Calculations on YCu3(OH)6Cl3 (P-3m1) with r2SCAN meta-GGA yield a formation energy of -1.35 eV/atom. Calculations on Pb3O4 (red lead) (Pbam) with r2SCAN+rVV10 yield a formation energy of -1.18 eV/atom. Measurements on Pb3O4 (P42/mbc) find a formation enthalpy of -718 kJ/mol (298 K).